{"compound": "F6HgNaRb2", "space_group": "#87", "method": "PET-MAD-S 1.6 (machine-learned potential)", "shear modulus (Hill average) [GPa]": 17.45, "Young's modulus (Hill average) [GPa]": 45.94, "elastic constant C11 [GPa]": 64.20, "elastic constant C12 [GPa]": 32.25, "elastic constant C13 [GPa]": 27.61, "elastic constant C33 [GPa]": 71.05}
{"compound": "Fe2LaSi", "space_group": "#166", "method": "PET-OMat-S (machine-learned potential)", "shear modulus (Hill average) [GPa]": 39.14, "Young's modulus (Hill average) [GPa]": 102.9, "elastic constant C11 [GPa]": 200.7, "elastic constant C12 [GPa]": 77.92, "elastic constant C13 [GPa]": 40.81, "elastic constant C33 [GPa]": 137.2}
{"compound": "ordered SrMg0.5Zn0.5Bi2", "space_group": "#119", "method": "SevenNet-0 (machine-learned potential)", "shear modulus (Hill average) [GPa]": 9.89, "Young's modulus (Hill average) [GPa]": 26.28, "elastic constant C11 [GPa]": 50.74, "elastic constant C12 [GPa]": 30.71, "elastic constant C13 [GPa]": 18.29, "elastic constant C33 [GPa]": 22.96}
{"compound": "Cr2Fe5", "space_group": "#139", "method": "PET-OMat-S (machine-learned potential)", "shear modulus (Hill average) [GPa]": 76.98, "Young's modulus (Hill average) [GPa]": 198.4, "elastic constant C11 [GPa]": 254.9, "elastic constant C12 [GPa]": 113.0, "elastic constant C13 [GPa]": 103.2, "elastic constant C33 [GPa]": 257.9}
{"compound": "B3FeMn", "space_group": "#63", "method": "MACE-MPA-0 (machine-learned potential)", "shear modulus (Hill average) [GPa]": 168.6, "Young's modulus (Hill average) [GPa]": 405.3, "Poisson's ratio (Hill average)": 0.202, "longitudinal speed of sound in a polycrystal [km/s]": 8.361, "transverse speed of sound in a polycrystal [km/s]": 5.109, "elastic Debye temperature [K]": 863.3}
{"compound": "ordered CdS0.25Se0.5Te0.25", "space_group": "#38", "method": "DFT-PBEsol", "shear modulus (Hill average) [GPa]": 15.13, "Young's modulus (Hill average) [GPa]": 41.27, "Poisson's ratio (Hill average)": 0.363}
{"compound": "ordered InP0.25As0.25Sb0.5", "space_group": "#38", "method": "optPBE-vdW", "shear modulus (Hill average) [GPa]": 20.64, "Young's modulus (Hill average) [GPa]": 53.20, "Poisson's ratio (Hill average)": 0.289, "Vickers hardness (empirical estimate) [GPa]": 3.117, "longitudinal speed of sound in a polycrystal [km/s]": 3.669, "transverse speed of sound in a polycrystal [km/s]": 2.000}
{"compound": "La4Sc", "space_group": "#139", "method": "PET-OMat-S (machine-learned potential)", "shear modulus (Hill average) [GPa]": 14.90, "Young's modulus (Hill average) [GPa]": 37.33, "elastic constant C11 [GPa]": 45.83, "elastic constant C12 [GPa]": 9.68, "elastic constant C13 [GPa]": 20.02, "elastic constant C33 [GPa]": 35.78}
{"compound": "V5Cr4Zn", "space_group": "P4/mmm", "method": "MACE-MPA-0 (machine-learned potential)", "shear modulus (Hill average) [GPa]": 74.41, "Young's modulus (Hill average) [GPa]": 198.6, "elastic constant C11 [GPa]": 359.9, "elastic constant C12 [GPa]": 128.2, "elastic constant C13 [GPa]": 135.2, "elastic constant C33 [GPa]": 289.6}
{"compound": "CMn2ScSi2Y", "space_group": "#8", "method": "PET-OMat-S (machine-learned potential)", "shear modulus (Hill average) [GPa]": 67.69, "Young's modulus (Hill average) [GPa]": 172.1, "Poisson's ratio (Hill average)": 0.271, "longitudinal speed of sound in a polycrystal [km/s]": 6.604, "transverse speed of sound in a polycrystal [km/s]": 3.700, "elastic Debye temperature [K]": 497.5}
{"compound": "ordered Hf0.75Zr0.25O2", "space_group": "#6", "method": "MACE-MPA-0 (machine-learned potential)", "shear modulus (Hill average) [GPa]": 82.92, "Young's modulus (Hill average) [GPa]": 221.1, "highest zone-centre vibration of the computed cell [cm⁻¹]": 680.3, "energy of mixing from HfO2 and ZrO2 in the Pnma structure [meV/atom]": 0.826, "Poisson's ratio (Hill average)": 0.333, "longitudinal speed of sound in a polycrystal [km/s]": 5.695}
{"compound": "ordered Sn0.125Ge0.25Si0.625", "space_group": "#111", "method": "GFN1-xTB (tight binding)", "shear modulus (Hill average) [GPa]": 36.20, "Young's modulus (Hill average) [GPa]": 94.25, "elastic constant C11 [GPa]": 116.3, "elastic constant C12 [GPa]": 60.26, "elastic constant C13 [GPa]": 61.57, "elastic constant C33 [GPa]": 114.3}